First-principles data

The (0 0 1) surface plane of rutile magnesium difluoride [P4<sub>2</sub>/mnm, #136] (13.8 Å thin film) was studied in PET-MAD-S 1.6 (machine-learned potential), where its specific surface energy equals 1.19 J/m^2.